Calculated properties

| crystal | symmetry | case | theory | remark | result | experimental value |
|---|---|---|---|---|---|---|
| Au2Ba5O8 | I4/mmm | - | SevenNet-l3i5+D3(BJ) (machine-learned potential) | - | bulk elastic modulus 80 GPa | - |
| silver aluminate(110) slab | I-42d | 8.7 Å film | r2SCAN | - | computed energy gap 1.43 eV | bulk AgAlO2 (orthorhombic β, Pna21): band gap = 2.95 eV |
| MnCuNaSe2 | Cm | Pb_Cu defect, 1 in 6 | HSE06 | - | computed largest energy gap near the Fermi level 1.300 eV; computed energy gap between occupied and unoccupied states 1.300 eV; net spin magnetic moment per cell 1 μ_B; largest atomic spin magnetic moment 4.455 μ_B | - |
| InRhZrMg | F-43m | Mg_Rh^{×} defect, 32-atom cell | r2SCAN | - | average outward relaxation of the first-neighbor shell around the defect 0.048 Å; maximum change in position of a host atom 0.068 Å | - |
| SrZnIn2Sn | I4mm | (100) surface, 7.1 Å film | HSE06 | doubtful | electronic density of states near the Fermi level (within about 0.2 eV) 0.337 states/eV per atom | - |
| CrSc2SbO8 | Cmmm | Hf_Sc defect, 1 in 8 | DD-RSH-CAM | - | computed energy gap between occupied and unoccupied states 0.024 eV; net spin magnetic moment per cell 5 μ_B; largest atomic spin magnetic moment 1.915 μ_B | - |
| CaZn | Pm-3m | (110) surface, 5.1 Å film | rev-vdW-DF2 | - | electronic density of states near the Fermi level (within about 0.2 eV) 0.778 states/eV per atom | - |
| Mg3Pd4Al | I4/mmm | - | rev-vdW-DF2 | - | electronic density of states near the Fermi level (within about 0.4 eV) 0.381 states/eV per atom | - |
| Rb3OI | P63/mmc | V_Rb^{×} defect, 30-atom cell, from the pure elements | LAK | doubtful: it includes the strain energy of another functional's geometry | formation enthalpy 1.96 eV | - |
| Zn5CdS2SeTe3 | Cm | - | Stillinger-Weber (force field) | - | atomic volume 25.4 Å^3/atom | - |
| Cu3KRb2AsP | R3m | - | r2SCAN | - | atomic volume 26.0 Å^3/atom | - |
| NiRh2Ge | Fm-3m | - | vdW-DF-C09 | doubtful: it includes the strain energy of another functional's geometry | E_form -0.25 eV per atom | - |
| scheelite-type lutetium orthovanadate | I41/a | Dy_Lu defect, 1 in 4 | HSE06 | - | net spin magnetic moment per cell 5 μ_B; largest atomic spin magnetic moment 4.915 μ_B | - |
| Sn5Cu2AgAu4 | P3m1 | Ga_Au defect (site 2 of 4), 1 in 12 | HSE06 | - | electronic density of states near the Fermi level (within about 0.4 eV) 0.331 states/eV per atom | - |
| In2Ag6Au | C2/m | Ag_In^{×} defect, 36-atom cell, from the pure elements | SOGGA | doubtful: it includes the strain energy of another functional's geometry | formation enthalpy 0.52 eV | - |
| Ga8N2AsP3Sb2 | C2 | - | r2SCAN | - | atomic volume 19.5 Å^3/atom | - |
| Ir7CoGe8 | R3 | - | r2SCAN | - | ΔE_mix vs. P213 CoGe and P213 IrGe 12.13 meV/atom | - |
| AlMg2Ca3(110) slab | P4/mmm | 5.4 Å film | HSE06 | doubtful: it includes the strain energy of another functional's geometry | surface energy per unit area 0.64 J/m^2 | - |
| ordered Mo0.5W0.5Si3C4 | Amm2 | - | GAM | doubtful: the cells may be in different spin or electronic states, so their differences needn't come from the stated change | atomic volume 11.1 Å^3/atom | - |
| Mg3Ca4 | R-3 | V_Ca^{×} defect (next to 2 Ca and 6 Mg), 28-atom cell, Ca-rich | AM05 | doubtful: it includes the strain energy of another functional's geometry | formation enthalpy 0.92 eV | - |
| TiMoAl2 | Imm2 | - | r2SCAN | doubtful: the average over energy may be far from the value at the Fermi level itself, and can even change the other way | electronic density of states near the Fermi level (within about 0.2 eV) 0.658 states/eV per atom | - |
| Pb6TeSe3Br4 | P1 | - | optPBE-vdW | - | mh* (harmonic average over directions) 0.457 m_0 | - |
| nickel | - | Zr_Ni defect, 1 in 27 | PBEsol | - | lattice parameter a 3.500 Å; average bond length at the dopant site (12 nearest neighbors) 2.522 Å; ΔV/V (per-atom volumes) 3.256 % | - |
| Ag3Au2Mg2(100) slab | C2/m | 4.4 Å film | r2SCAN | - | average nearest-neighbour interatomic distance 2.750 Å; vertical distance between the film's topmost and bottommost nuclei 3.316 Å; shortest interatomic distance d_min 2.718 Å | - |